When BaGe2S5 (cubic, Fd-3m) is measured, the density is 3.55 g/cm³ (calculated from X-ray cell). When BaGe2S5 in Cm, no. 8 is calculated with r2SCAN+rVV10, the density is 3.80 g/cm³, the energy above competing phases is 27 meV/atom and the cohesive energy is 4.19 eV/atom.

We ran r2SCAN on AsN3S20Cl4 in P1, no. 1 and found that its density is 1.77 g/cm³, its energy above competing phases is 129 meV/atom and its cohesive energy is 2.92 eV/atom.

Experimentally, ThO2 (Fm-3m) has a density of 9.86 g/cm³ (thorianite, cubic) and a cohesive energy of 7.95 eV per atom (cubic, atomization enthalpy at 298 K, thermochemical cycle). We ran r2SCAN on ThO2 (thorium(IV) oxide) in Fm-3m, no. 225 and found that its density is 9.98 g/cm³ and its cohesive energy is 8.07 eV/atom.

When SrCa2Mn2O7 in I4/mmm, no. 139 is calculated with r2SCAN, the density is 4.78 g/cm³, the energy above competing phases is 12 meV/atom and the cohesive energy is 5.42 eV/atom.